FeLuSr₂O₆ [Fm-3m, #225]
functional: vdW-DF2
VRH shear modulus G: 58.45 GPa
isotropic Young's modulus in the Voigt–Reuss–Hill (VRH) scheme: 153.3 GPa
C11: 219.7 GPa
C12: 93.15 GPa
C44: 55.44 GPa
largest on-site spin moment: 2.296 μ_B

Zn₂CuCdSe₄ [I-42m, #121], on the lattice of MgCuZn2Se4
functional: r2SCAN
average nearest-neighbor distance ⟨dNN⟩: 2.420 Å
⟨dNN⟩ (Cd site, 4-fold coordination): 2.617 Å

Sn₆AgNi₂ [C2/m, #12]
functional: TASK
DOS near EF (about ±0.2 eV): 0.396 states/eV per atom

C₁₆H₁₂O₂ [P2₁/c, #14]
functional: r²SCAN+D3(BJ)
remark: doubtful: the cell isn't fully relaxed
calculated bandgap energy: 2.2 eV

Al₂RuTi [F-43m, #216], +1.5% biaxial strain in the (111) plane
functional: GLLB-SC
calculated bandgap energy: 0.8 eV

AgV₂O₆ [P-1, #2], at 4 GPa
functional: PET-OMat-S (machine-learned potential)
volume: 12 Å³ per atom

LiTiPb2O6 [R3], +3% uniaxial strain along [1-100], other dimensions held
functional: r2SCAN
average nearest-neighbor distance ⟨dNN⟩: 2.033 Å
shortest Pb–neighbor distance in the first coordination shell: 2.149 Å
largest Pb–ligand distance in the first coordination shell: 2.374 Å

Mg₄S₂I₃Br [Cm, #8]
functional: rVV10
volume: 26 Å³ per atom